Simulation summary

PBEsol ΔSCF on r2SCAN+rVV10 geometries gives a C atom (bonded to H, C and 2 Co) of intact adsorbed dicobalt hexacarbonyl tert-butylacetylene on bare RuAl(110) (coverage 1.00 per nm²) (remark: not checked against measurements; at best metastable, as a reacted form is lower) a core-level C 1s binding-energy shift (relative to C bonded to H, C and 2 Co in gaseous CCTBA, after adding the adsorbate-free surface's work function) of -1.90 eV.

DFT (PBEsol) gives Ag grain boundary diffusion along the Σ9 (221)[11̄0] symmetric tilt boundary in fcc Au (remark: the same calculation in r2SCAN missed its lab check) an Ag–V pair migration energy along [11̄0] (Au sites) of 0.40 eV, an Ag–V pair migration energy along [114̄] (Au sites) of 0.49 eV and an Em^[114̄] (Ag interstitial/interstitialcy) of 0.62 eV.

PBEsol ΔSCF on r2SCAN geometries predicts that a substitutional C impurity at the O site in α-Al₂O₃ (charge -2, atom: O with 3 Al at 1.77 to 1.85 Å, 2.1 Å from the defect) (remark: such values missed their lab check) has an O 1s core-level shift relative to the perfect crystal of -1.70 eV.

r2SCAN + Landauer transport predicts that the S-on-Ni substitutional defect at a CsCl-type NiAl Σ5 (210)[001] symmetric tilt CSL boundary (boundary loaded with 1.36 solute atoms per nm²) (remark: this method missed its lab check on pure metals' clean boundaries; may not be converged) has a ΔγGB (specific resistance change from the clean GB) of 0.24 fΩ m², a specific resistance of 1.06 fΩ m², a mean electron reflectance of 51.8 % and a Landauer conductance per unit area of 0.4902 ×10¹⁵ S/m².

DFT (r2SCAN) gives SiC in P6₃mc (4H polytype, [101̄0] uniaxial compression, all other stress components zero) a ΔV/V0 at a compressive strain of 19% of -11.3 % and a ΔV/V0 at a compressive strain of 20% of -11.6 %.

r2SCAN+rVV10 gives monoclinic Hf₀.₅Zr₀.₅O₂ (P21/c) alloyed with Ce at 6.25% of the metal sites (in-plane cell vectors of the polar phase's (111) plane scaled by +2% biaxial strain, own orientation of lowest energy, one special quasi-random Hf₁₅Zr₁₅Ce₂O₆₄ cell) an average Bader charge of Ce of 2.41 e, an average Bader charge of Hf of 2.72 e, an average Bader charge of Zr of 2.68 e and an average Bader charge of O of -1.34 e.

LAK on r2SCAN geometries predicts that an O atom (bonded to 3 In and 1 Ga at 1.90 to 2.27 Å) in amorphous InGaZnO4 (cooled at 3 K/ps) (defect-free, quenched sample 3) (remark: such values missed their lab check; a learned potential made the glass) has a ¹⁷O NMR quadrupolar coupling parameter C_Q of -2.78 MHz.

RPBE-D3//r2SCAN+rVV10 gives atomic N adsorbed on Si0.5Ge0.5(100)-(2×1), with one H on each dimer atom (coverage 0.82 per nm²) (remark: not checked against measurements; one random arrangement of the alloy; at best metastable, as a reacted form is lower in r2SCAN+rVV10; a bond of the surface opens) an adsorption energy, negative when adsorption is favourable of -4.26 eV and an adsorption energy E_ads, with ½ E(N₂) as the adsorbate reference of 0.80 eV.

r2SCAN + a Boltzmann size-effect model predicts that CrB-type AlZr in Cmcm ((111) single crystal, transport along [101̄], fully diffuse surface scattering (p = 0)) (remark: not checked against measurements; its bulk resistivity comes from a calculation that missed its lab check) has an electrical resistivity as a 5 nm thin film at 295 K of 55.7 μΩ-cm, an electrical resistivity as a 10 nm thin film at 295 K of 43.7 μΩ-cm and an electrical resistivity as a 20 nm thin film at 295 K of 37.8 μΩ-cm.

DFT (r2SCAN) gives Cu in Fm3̄m (tensile loading in the [100] direction, uniaxial stress state) an interatomic distance for the most elongated Cu–Cu neighbor pair under 0% tensile strain of 2.527 Å, an interatomic distance for the most elongated Cu–Cu neighbor pair under 1% tensile strain of 2.534 Å, an interatomic distance for the most elongated Cu–Cu neighbor pair under 2.5% tensile strain of 2.546 Å, an interatomic distance for the most elongated Cu–Cu neighbor pair under 5% tensile strain of 2.568 Å and an interatomic distance for the most elongated Cu–Cu neighbor pair under 7.5% tensile strain of 2.592 Å.

ωB97M-V//r2SCAN+rVV10 gives HNMe2 adsorbed on Si(111), with one Cl on each top Si atom (molecular adsorption, coverage 0.87 nm⁻²) (remark: not checked against measurements) an adsorption energy, negative when adsorption is favourable of -0.28 eV.

binary-encounter-Bethe (BEB) theory on Hartree-Fock orbitals with an ωB97M-V threshold gives gaseous Si(NMe2)(OMe)3 (name: (dimethylamino)trimethoxysilane) (remark: not checked against measurements) a total electron-impact ionization cross section at 70 eV of 22.2 Å², a total electron-impact ionization cross section at 100 eV of 22.2 Å², a total electron-impact ionization cross section at 200 eV of 18.2 Å², a total electron-impact ionization cross section at 500 eV of 11.0 Å² and a total electron-impact ionization cross section at 1000 eV of 6.71 Å².

PBEsol with a finer k-mesh on r2SCAN+rVV10 geometries gives a shorted capacitor of polar (Pca21) Hf0.5Zr0.5O2 (001) between Co-ended CoSi2(001) electrodes (8 cation planes thick, ordered alloy, fluorite-type CoSi2 strained to fit the film, abrupt single-domain model, polarization counted from cubic fluorite) (remark: the same calculation in HSE06 missed its lab check; the electrode is strained by up to 5.1%) a φBn at the interface where P points from the electrode into the film of 1.39 eV, a Schottky barrier for electrons ΦBn (P toward the contact) of 2.44 eV, a hole barrier Φh at the interface with negative bound polarization charge of 2.67 eV and a hole Schottky barrier height with polarization pointing toward the interface of 1.62 eV.

HSE06 ΔSCF on r2SCAN geometries gives a substitutional Ge impurity at the Ga site complexed with a F interstitial defect in α-GaN (charge 0, atom: F with 1 Ge at 1.95 Å, 2 Ga at 1.99 Å and 6 N at 2.28 to 2.42 Å, part of the defect) (remark: such values missed their lab check, which had only other elements) a ΔEB(F 1s) relative to F_N (q = +2) of -2.87 eV.

PBEsol ΔSCF on r2SCAN+rVV10 geometries predicts that a Si atom (bonded to N and 3 C) of intact adsorbed SiMe3(NMe2) on α-cristobalite SiO2(101) with 4.9 F per nm² (coverage 0.61 per nm²) (remark: not checked against measurements) has a Si 2p3/2 XPS chemical shift vs. Si bonded to N and 3 C in gas-phase DMATMS of 1.26 eV.

RPBE on rescaled r2SCAN geometries predicts that cleavage along a (100) plane decorated with H interstitials in Mo in Im3̄m (20.14 H atoms/nm² (2 per primitive in-plane cell), charge-neutral supercell, cleaved between atomic layers 1.58 Å apart) (remark: may be of another magnetic state; may depend on the slab's thickness) has a relaxed ΔW_sep per H atom (bulk-to-surface E_seg, negative if embrittling) of -0.90 eV and a relative change in relaxed W_sep vs. the pure crystal of -47.2 %.

ωB97M-V//ωB97X-D3(BJ) gives gaseous AlCl3(NCMe) (name: (acetonitrile)trichloroaluminium) an energy of the optimised cation relative to the vertically ionised molecule of -0.69 eV and a change in anion energy upon geometry optimization from the neutral structure of -1.14 eV.

r2SCAN+rVV10 gives an M-phase (P21/c) Hf₀.₅Zr₀.₅O₂ (111) film with 5 layers of metal ions and vacuum on both sides (alternating Hf/Zr layers, NH substituted for O at 2 site(s) per 49 Å² cell on each side) (remark: not checked against measurements; sensitive to the arrangement of H) an absolute difference in E_vac between the top and bottom surfaces of 0.02 eV and a ΔIP vs. bare film (bulk VBM reference, mean of both surfaces) of -0.97 eV.

B2GP-PLYP-D3(BJ)//ωB97X-D3(BJ) gives gaseous ScCl3(PH3) (name: trichloro(phosphine)scandium) (remark: not checked against measurements) a VIE of 10.89 eV, a first adiabatic ionization energy of 10.03 eV, a vertical EA of 0.20 eV, an EA_adiab of 0.94 eV and a vertical electron detachment energy of the anion of 1.48 eV.

HSE06 on r2SCAN geometries predicts that a Ga atom (bonded to 5 O at 1.88 to 1.99 Å) in amorphous In-Ga-Zn oxide (In:Ga:Zn = 3:1:1) (defect-free, quenched sample 2) (remark: such values missed their lab check; a learned potential made the glass) has a ⁷¹Ga NMR quadrupolar coupling parameter C_Q of 18.1 MHz.

rev-vdW-DF2//r2SCAN+rVV10 predicts that H2 adsorbed on β-Si3N4(0001) with 6.0 OH and 6.0 NH per nm², carrying the product of O-H* + MoF6 → O-MoF5* + HF (surface cell area 1.50 nm²) (remark: not checked against measurements; the slab has a lower form) has a non-dissociative adsorption energy (negative if bound) of -0.04 eV.

r2SCAN+rVV10 gives a parallel-plate capacitor of wurtzite-type ZnO(0001) with both Au(111) plates grounded (8-cation-layer film, fcc Au electrodes strained to the film's lattice, monodomain, sharp interfaces) (remark: not checked against measurements) a lower principal misfit strain in the electrode fitted to the film (+ tensile, − compressive) of -3.9 % and a maximum principal strain of the electrode matched to the film (tensile positive) of -3.9 %.

r2SCAN+rVV10 predicts that initially bare Ir(111), after adsorbing 15.7 H per nm² (0.76 nm² cell) has a mean Bader charge before modification of surface Ir bonded to 2 H of the added atoms of -0.07 e, a ⟨q_Bader⟩ after modification, surface Ir coordinated by 2 added H of 0.06 e, a mean d(Ir–Ir) of intact back bonds, pre-modification, surface Ir receiving 2 added H of 2.699 Å and an average length of the unbroken Ir–Ir back bonds after surface modification, for surface Ir atoms with 2 added H attached of 2.714 Å.

PBE0-D3(BJ)//ωB97X-D3(BJ) gives the gas-phase dissociative ionization e⁻ + SeH(OMe) → SeH + OCH3⁺ (rearranged) + 2 e⁻ (remark: not checked against measurements) a thermodynamic threshold (T = 0 K) of 9.38 eV.

CCSD(T)//ωB97X-D3(BJ) predicts that gaseous WOBr4 (name: tetrabromooxotungsten) (remark: not checked against measurements) has a VIE of 9.88 eV, an ionization energy (adiabatic, cation rearranged) of 9.38 eV, a vertical EA of 3.64 eV, an EA_adiab of 3.87 eV and a vertical electron detachment energy of the anion of 3.93 eV.

rev-vdW-DF2//r2SCAN+rVV10 predicts that the reaction O-H* + Hf(NEtMe)4 → O-Hf(NEtMe)3* + HNEtMe (first ligand exchange) on monoclinic HfO₂(1̄11) with hydroxyl coverages of 2.3 OH/nm² (terminal) and 2.3 OH/nm² (bridging) (1.31 nm² supercell) (remark: r2SCAN+rVV10 missed its lab check on barriers; a lower path may exist; includes a rearrangement after desorption) has an overall energy barrier including desorption (largest rise from any state to a later one) of 0.17 eV.

ωB97M-V//ωB97X-D3(BJ) predicts that the gas-phase dissociative ionization e⁻ + ZrCpCl3 → ZrCl3⁺ + Cp + 2 e⁻ (remark: not checked against measurements) has a thermodynamic threshold (T = 0 K) of 12.11 eV.

ωB97X-D3(BJ) predicts that gaseous RuH(PF3)4⁺ (singlet, cation of: hydridotetrakis(trifluorophosphine)ruthenium) has a Hirshfeld partial charge on ruthenium of 0.11 e, a Hirshfeld partial charge on hydrogen of -0.02 e, a least positive Hirshfeld charge on one trifluorophosphine ligand of 0.22 e and a most positive Hirshfeld charge on one trifluorophosphine ligand of 0.23 e.

a collision-limit estimate on r2SCAN-D4//PBE0-D3(BJ) gives the gas-phase reaction Ge(Me-amd)2 → Ge(Me-amd) + Me-amd (Me-amd: N,N'-dimethylacetamidinato) (remark: not checked against measurements) an upper limit of log10 k∞ (k∞ in s⁻¹) at 200 °C of -9.8, an upper limit of log10 k∞ (k∞ in s⁻¹) at 300 °C of -4.5 and an upper limit of log10 k∞ (k∞ in s⁻¹) at 400 °C of -0.7.

DFT (r2SCAN) gives an O atom (bonded to 2 In and 2 Zn; 2.66 Å from the defect) at interstitial H (charge -1; as H on metal; nearest metals In at 1.9 Å, In at 1.9 Å, Ga at 2.8 Å, Ga at 2.9 Å and In at 3.2 Å) in a-InGaZnO (In:Ga:Zn = 4:2:3) (remark: not checked against measurements; a learned potential made the glass; usually not the lowest form at this charge; without the cell's charged background, about 0.2 eV higher per unit of positive charge; with the core hole its sign may differ) an initial-state ΔBE(O 1s) vs. the O mean in the defect-free film of -0.78 eV and an O 1s binding energy shift in the initial-state approximation, relative to the same atom without the defect of -0.25 eV.

DFT (LDA) predicts that monoclinic Hf₀.₂₅Zr₀.₇₅O₂ (P21/c) alloyed with Ge at 6.25% of the metal sites (cell and ions relaxed to zero stress, single Zr₂₃Hf₇Ge₂O₆₄ SQS cell) (remark: not checked against measurements) has an energy difference from the polar Pca2_1 phase, E − E(Pca2_1) of -37.5 meV per formula unit.

HSE06 on r2SCAN geometries predicts that an O atom (bonded to 1 Ga and 3 Zn at 1.87 to 2.14 Å) in a-InGaZnO (In:Ga:Zn = 1:1:4) (defect-free, melt-quenched sample 1) (remark: such values missed their lab check; a learned potential made the glass) has a ¹⁷O NMR quadrupolar coupling parameter C_Q of 2.82 MHz.